DFT results

an O vacancy with added 2 F near the interface of amorphous Al2O3 on bixbyite In2O3(001) (0.1 Å into the amorphous Al2O3 from interface 1) was studied in r²SCAN (remark: one site in one model; a nearby site is lower; a lower state of another sort isn't counted; a lower structure may be missing; not checked against measurements), where its binding energy (positive if bound) relative to 2 separate atoms of interstitial F 5.2 Å into the amorphous Al2O3 (Fermi level at the VBM of bixbyite In2O3) equals 1.90 eV, its binding energy (positive if bound) relative to 2 separate atoms of interstitial F 5.2 Å into the amorphous Al2O3 (Fermi level at mid-gap of bixbyite In2O3) equals 1.90 eV and its binding energy (positive if bound) relative to 2 separate atoms of interstitial F 5.2 Å into the amorphous Al2O3 (Fermi level at the CBM of bixbyite In2O3) equals 1.90 eV.
benzene adsorbed on TiN(111), with a full layer of NH in the places of the next N (molecularly adsorbed at 1.08 per nm²) was studied in vdW-DF2 (remark: not checked against measurements; an idealized termination), where its adsorption energy (negative if bound) equals -0.41 eV.
Interstitial H next to interstitial O in InGaZnO4 (P2/m) (Ga and Zn ordered in rows, charge 0, spin 1/2, about C1 symmetry, nucleus: Ga with 4 O at 1.82 to 1.86 Å, 1.82 Å from the atom with the most spin) was studied in r²SCAN on HSE06 geometries (remark: this charge is never the stable one; the isotropic part lacks core polarization; in a test radical the isotropic part was over 25% off the all-electron value), where its isotropic hf interaction constant a of ⁶⁹Ga equals -69.5 MHz and its ⁶⁹Ga anisotropic hyperfine parameter b (A∥ = a + 2b) equals 2.52 MHz.
the aqueous-phase reaction of H2F3⁻ with GeH2(GeH3)-GeH3 (Ge cluster model) that breaks the Ge-Ge bond (3 more waters included explicitly, 1 mol dm⁻³ etchant, proceeds directly with no adduct) was studied in ωB97M-V/SMD//B3LYP-D4 (remark: this method missed its lab check; ωB97M-V's barriers for Ge and SiGe are far above those from measured etch rates), where its Gibbs energy of activation at 25 °C taken as the largest increase from the reactants or any preceding minimum equals 147.8 kJ mol⁻¹, its log₁₀(k_TST/s⁻¹) per bond (25 °C, [etchant] = 1 M) equals -13.1 and its Eyring log(k_2/M⁻¹ s⁻¹) per bond at 25 °C and infinite dilution equals -13.1.
the reaction Rh(Me-amd)(CO)2* → Rh(CH3NC(CH3)NCH2)(CO)2* + H* on Rh(111) (Me-amd: N,N'-dimethylacetamidinate) was studied in RPBE//rev-vdW-DF2, where its forward activation barrier from the adsorbed reactant equals 0.42 eV and its apparent activation energy relative to the gas-phase reactant equals -0.56 eV.
aniline adsorbed on diamond(100)-(2×1), with one H on each dimer atom (coverage 0.99 per nm², intact) was studied in r²SCAN+rVV10, where its shortest non-bonded adsorbate C to surface H distance equals 2.73 Å.
Within DD-PBE0 on HSE06 geometries, interstitial H next to interstitial O in monoclinic HfO2 (P21/c) (charge 0, spin 1/2, about C1 symmetry, nucleus: Hf with 7 O at 2.03 to 2.26 Å, 2.19 Å from the atom with the most spin) (remark: this charge is never the stable one) is found to have a ∫(ρ↑ − ρ↓) dV over the atom's Voronoi cell of -0.010 electrons.
dimolybdenum nitride (I41/amd) was studied in PBEsol on rescaled r²SCAN geometries (remark: not checked against measurements), where its bulk Sharvin conductance per unit area in the [010] direction at 300 K equals 0.954 ×10¹⁵ S/m².
Within ωB97X-D3(BJ), gaseous BeBr2 (name: beryllium dibromide) is found to have a Be–Br interatomic distance (central atom to ligand) of 1.952 Å and an angle between two Be–Br bonds of 180 °.
Within transition-state theory on ωB97M-V//r²SCAN+rVV10, HfCl4 adsorbed on a full inhibitor layer of pivalic acid (bound by tBuCOOH + NH2* → C5H9O2* + NH3; 3.4 per nm²), less one molecule per cell, on a-Si3N4 surface bearing 4.3 NH2 groups and 4.3 NH groups per nm² (surface cell area 1.16 nm², p = 10 Pa) (remark: not checked against measurements; one patch of a glass that a learned potential made; the slab has a lower form; with estimated vibrations) is found to have a log10 of the equilibrium fractional coverage of the molecular (non-dissociated) precursor state at 250 °C, ignoring its reactions of 0.0.
atomic I on the mixed Co/Si-terminated CoSi(100) surface was studied in rev-vdW-DF2 (remark: this method missed its lab check on binding energies), where its harmonic Gibbs free energy of adsorption at 10 Pa and 200 °C equals -1.72 eV, its harmonic Gibbs free energy of adsorption at 10 Pa and 300 °C equals -1.52 eV and its harmonic Gibbs free energy of adsorption at 10 Pa and 400 °C equals -1.32 eV.
Within transition-state theory on ωB97M-V//r²SCAN+rVV10, the reaction Mo(cht)(CO)3 → Mo(cht)(CO)2* + CO (Mo(cht)(CO)3 = tricarbonyl(cycloheptatriene)molybdenum) at a full inhibitor layer of bis(dimethylamino)dimethylsilane (bound by SiMe2(NMe2)2 + H* → SiC4H12N* + C2H7N; 1.8 per nm²), less one molecule per cell, on amorphous Al2O3 with 7.2 OH per nm² (1.11 nm² cell, gas at 10 Pa) (remark: not checked against measurements; one patch of a glass that a learned potential made; the slab has a lower form; with estimated vibrations) is found to have an Arrhenius E_a of the reaction from the adsorbed state at 250 °C of 1.51 eV, a lg(k/s⁻¹) for the reaction starting from the adsorbed state, 250 °C of -1.5, a decadic logarithm of the reverse reaction rate constant, k in s⁻¹, at 250 °C of 5.1 and a log10 of the probability of reaction per gas-surface collision at 250 °C of -10.5.
Within r²SCAN+rVV10, imidazole adsorbed on W(110), with half a layer of O in threefold hollows (2×1) (coverage 0.88 per nm², intact) (remark: at best metastable, as a reacted form is lower in r2SCAN+rVV10) is found to have a sum of the net atomic Bader charges over the adsorbate of 0.11 e and a ΔWF on adsorption of -1.81 eV.
Within scalar-relativistic Hartree-Fock, a system of two uncharged Li atoms in free space (lowest electronic state found, head-on collision, vs. center-of-mass energy) (remark: not checked against measurements) is found to have a distance of closest approach at 1 eV of 1.862 Å, a distance of closest approach at 3 eV of 1.372 Å, a distance of closest approach at 10 eV of 0.864 Å, a distance of closest approach at 30 eV of 0.598 Å, a distance of closest approach at 100 eV of 0.3695 Å and a distance of closest approach at 300 eV of 0.1973 Å.
the decomposition of surface-bound CH3CH2OH to surface-bound CH3CH2O and hydrogen adatom on Cu(111) was studied in rev-vdW-DF2, where its d(O–H) at the transition state for the bond being cleaved equals 1.41 Å, its abs(ν_imag) at the TS, rigid slab equals 1236 cm-1, its net adsorbate charge at the transition state from Bader analysis equals -0.40 e and its ΔE_ZPE‡ for the forward reaction equals -0.21 eV.
Within ωB97M-V//ωB97X-D3(BJ), gaseous AlOF (name: fluorooxoaluminium) is found to have an aluminum 3s content of the orbital containing the added electron in the relaxed negative ion of 46 %, an oxygen 2p content of the orbital containing the added electron in the relaxed negative ion of 20 %, an aluminum 3p content of the orbital containing the added electron in the relaxed negative ion of 17 %, a fluorine 2p content of the orbital containing the added electron in the relaxed negative ion of 4 %, a weight of the relaxed anion's excess-electron orbital outside the span of the occupied free-atom shells of 12 % and a r_rms (added-electron orbital, anion at its optimized geometry) of 2.0 Å.
the gas-phase reaction Mo(N(CH3)2)4 → MoH(N(CH3)2)3 + CH3NCH2 was studied in ωB97M(2)//PBE0-D3(BJ) (remark: not checked against measurements; a ground state's spin is unsure), where its ΔH_298K of reaction equals 197.4 kJ mol⁻¹.
Within ωB97M-V without VV10//ωB97X-D3(BJ), gaseous GeH3(NCO) (name: (isocyanato)germane) is found to have a permanent dipole moment of 3.01 D.
Within r²SCAN, the point defect Mo(Li) in ferroelectric lithium metaniobate (R3c) is found to have a shortest Mo–O separation, defect charge +2 of 2.06 Å, a Mo displacement from the ideal lattice site, charge state +2 of 0.13 Å, a shortest Mo–O separation, defect charge +1 of 2.09 Å, a Mo displacement from the ideal lattice site, charge state +1 of 0.32 Å, a shortest Mo–O separation, defect charge -1 of 2.12 Å and a Mo displacement from the ideal lattice site, charge state -1 of 0.38 Å.
Within r²SCAN, Y on Ga's site in wurtzite GaN (P63mc) (charge 0, atom: N with 4 Ga at 1.98 to 1.99 Å and 1 Y at 3.09 Å, 3.1 Å from the defect) is found to have a N Bader charge q (ground state) of -1.63 e and a defect-induced change in the Bader charge on nitrogen of -0.02 e.
the reaction cyclo[C(CH3)CH2CH2CHCH]* → MeCpH* + H* on Al/Sc-terminated Al3Sc(111) (MeCpH: 1-methylcyclopentadiene) was studied in harmonic transition-state theory on RPBE//rev-vdW-DF2, where its log10 of the rate constant of the forward reaction in s⁻¹ at 200 °C equals 6.4, its log10 of the rate constant of the forward reaction in s⁻¹ at 300 °C equals 7.6, its log10 of the rate constant of the forward reaction in s⁻¹ at 400 °C equals 8.5 and its log10 of the reverse rate constant in s⁻¹ at 300 °C, per site at unit coverages equals 7.8.
gaseous Ru(CO)2(PH3) (name: dicarbonyl(phosphine)ruthenium) was studied in r²SCAN-D4//ωB97X-D3(BJ), where its ΔE(singlet → triplet) excluding zero-point energy equals 0.29 eV.
An O atom (bonded to 3 In; to 3 In and 1 Zn without the defect; 2.76 Å from the defect) at an O vacancy holding one H (charge -1; as H on metal; the missing O was bonded to 1 In and 3 Zn; nearest metals In at 1.9 Å, Zn at 1.9 Å, Zn at 2.3 Å, Zn at 2.4 Å and Zn at 3.6 Å) in amorphous ternary oxide containing indium and zinc in a mole ratio of 1 to 2 was studied in HSE06 on r²SCAN geometries (remark: such values missed their lab check; a learned potential made the glass; it may ionize in a larger cell; metals trap two of the electrons, and in HSE06 such forms are almost never as stable as charge +1), where its C_Q (e²qQ/h) of ¹⁷O equals -1.60 MHz.
Within RPBE//rev-vdW-DF2, N(CH3)2 detachment on Al/Rh-terminated RhAl(110) (Al(N(CH3)2)(acac) → Al(acac) + N(CH3)2, all species adsorbed) (acac: acetylacetonate) (remark: this method puts whole depositions too far uphill) is found to have an energy of reaction with all species adsorbed separately of 0.40 eV.